formula & symmetry & theory & result \\
\hline
Ti2Ru3IrAl2 & I-4m2 & PBEsol & elastic constant C33 396.3 GPa; elastic constant C44 109.8 GPa; VRH Poisson's ratio 0.290; polycrystalline longitudinal sound velocity 6.322 km/s; polycrystalline shear wave velocity 3.439 km/s; ΘD (elastic) 477.4 K \\
C1 Mo1 N1 Ti1 & I-4m2 & PBEsol & elastic constant C33 688.9 GPa; elastic constant C44 83.81 GPa; VRH Poisson's ratio 0.301; polycrystalline longitudinal sound velocity 8.529 km/s; polycrystalline shear wave velocity 4.548 km/s; ΘD (elastic) 708.1 K \\
C4 Si2 Ta1 Ti1 & P3m1 & HSEsol & elastic constant C33 390.4 GPa; elastic constant C44 49.68 GPa; VRH Poisson's ratio 0.318; polycrystalline longitudinal sound velocity 7.535 km/s; polycrystalline shear wave velocity 3.889 km/s; ΘD (elastic) 569.8 K \\
As4 Hg2 Pb1 Sn1 & I-42m & HSE06 & elastic constant C33 72.79 GPa; elastic constant C44 33.21 GPa; VRH Poisson's ratio 0.304; polycrystalline longitudinal sound velocity 3.407 km/s; polycrystalline shear wave velocity 1.808 km/s; ΘD (elastic) 195.3 K \\
SrHfPt & P4/nmm & PBEsol & elastic constant C33 68.89 GPa; elastic constant C44 20.70 GPa; direction-averaged ωp 3.461 eV; ab-plane unscreened plasma frequency 4.102 eV; unscreened plasma frequency along c 1.511 eV; ρ × λ (directional average) 17.08 10⁻¹⁶ Ω m² \\
Ge1 In2 Te4 & R-3m & rVV10 & elastic constant C33 36.89 GPa; elastic constant C44 7.64 GPa; VRH Poisson's ratio 0.348 \\
Al1 Li1 Se4 Si1 & I-4 & PBEsol & elastic constant C33 44.64 GPa; elastic constant C44 29.09 GPa; VRH Poisson's ratio 0.260; polycrystalline longitudinal sound velocity 3.701 km/s; polycrystalline shear wave velocity 2.107 km/s; ΘD (elastic) 243.6 K \\
Mg1 Rh5 & P-62m & HSE06 & elastic constant C33 409.3 GPa; elastic constant C44 82.17 GPa; VRH Poisson's ratio 0.294; polycrystalline longitudinal sound velocity 5.787 km/s; polycrystalline shear wave velocity 3.128 km/s; ΘD (elastic) 432.8 K \\